First-principles data

At the DFT-r2SCAN level, LuAlB2O6 (space group R-3) shows a static k value of 11.
At the DFT-HSE06 level, HgBeS2 (space group Cm, no. 8) shows a calculated E_gap of 2.1 eV.
According to DFT-PBEsol, chalcopyrite MgSiP2 (space group I-42d) (-1% uniaxial strain along [110]) (remark: without LO-TO splitting) has an ω_max(Γ) of 480 cm⁻¹.
According to DFT-r2SCAN, WRuCoNi (space group Pmmm, no. 47) (under biaxial strain of +1% in the (001) plane) has a softest optical mode frequency at q = 0 (negative if unstable) of 128.0 cm⁻¹.
At the DFT-r2SCAN level, Ba2ScZrO6 (space group C2/m, no. 12) (keeping the Ba2YZrO6 lattice) shows an average DOS within approximately ±0.2 eV of the Fermi level of 0.688 states/eV per atom.
According to HISS, Ag3CuIn2 (space group Pm, no. 6) (remark: doubtful) has an average DOS within approximately ±0.4 eV of the Fermi level of 0.212 states/eV per atom.
At the PET-OMAD-S (machine-learned potential) level, LaCuAl5 (space group P4/mmm, no. 123) (remark: without LO-TO splitting) shows an ω_max(Γ) of 305 cm⁻¹.
At the DFT-HSE06 level, Y2Fe4Si3Ge (space group Amm2) (-1.2% biaxial strain in the (001) plane) shows an atomic volume of 15 Å^3/atom.
At the DFT (LDA) level, TiCo2In (space group Fm-3m, no. 225) shows an average DOS within approximately ±0.2 eV of the Fermi level of 0.688 states/eV per atom, an average vF of 2.519 10⁵ m/s, an electron spin polarization in an energy window around EF of 29.30 % and a highest spin moment of any atom of 0.499 μB.
According to DFT-PBEsol, ullmannite-type IrBiTe has an atomic volume of 23 Å^3/atom.
According to optB86b-vdW, HgPb3Sn2Te6 (space group C2/m, no. 12) (remark: doubtful: it includes the strain energy of another functional's geometry) has a formation enthalpy of -0.3 eV per atom.
At the DFT-PBEsol level, Mo3Cu2Al3 (space group P3m1, no. 156) (keeping the Ta3Cu2Al3 lattice) shows a basal-plane ρe-ph at 300 K of 91.33 μΩ cm, a phonon-limited resistivity along the c axis at 300 K of 244.0 μΩ cm, an electron-phonon coupling constant λ of 0.579 and a mean free path le of conduction electrons at 300 K of 2.133 nm.
At the PET-OMat-S (machine-learned potential) level, BaSr3C8 (space group C2, no. 5) shows a formation enthalpy of 0.0 eV per atom.
At the DFT-r2SCAN level, La3CuSiSe7 (space group P63) shows an atomic volume of 26 Å^3/atom.
According to DFT-HSE06, MgSc2GeO6 (space group P-3m1) (+0.8% biaxial strain in the (0001) plane) has a calculated smallest direct gap of 0.745 eV.
At the DFT-PBEsol level, ZnGeO3 (space group Amm2, no. 38) (remark: without LO-TO splitting) shows an ω_max(Γ) of 818 cm⁻¹.
According to PET-OMAD-S (machine-learned potential), Lu2S2Te (space group Immm, no. 71) has a softest optical mode frequency at q = 0 (negative if unstable) of 32.18 cm⁻¹, a κl,avg (300 K) of 1.776 W m-1 K-1 and a κl,avg (300 K, no isotope scattering) of 1.784 W m-1 K-1.
At the Stillinger-Weber (force field) level, CdZn2S3 (space group P3m1, no. 156) (at p = 1.5 GPa) (remark: without LO-TO splitting) shows an ω_max(Γ) of 465 cm⁻¹.
At the DFT-r2SCAN level, La3LuAu4O4 (space group I4mm, no. 107) (remark: doubtful: the gap is so narrow that the bands may be inverted) shows a me* of 0.11 mₑ.
According to GAM, BaSrLaRuO6 (space group R3) (remark: not the ground state) has a me* of 1.05 mₑ.
At the DFT-r2SCAN level, Cu2GaBS4 (space group I-4, no. 82) shows a formation enthalpy of -0.6 eV per atom.
At the HISS level, BiCuO4 (space group Cmmm, no. 65) (remark: doubtful: it relaxed to a cell whose proportions differ from the given one's by over 8%) shows a softest optical mode frequency at q = 0 (negative if unstable) of -460.4 cm⁻¹.
At the LDA+U level, Ca2MoO5 (space group C2, no. 5) (remark: doubtful) shows a harmonic mean of the directional hole effective masses of 2.297 mₑ.
According to DFT-HSE06, B5P3AsSb (space group R3m, no. 160) has a calculated smallest direct gap of 2.481 eV and a harmonic mean of the directional hole effective masses of 0.321 mₑ.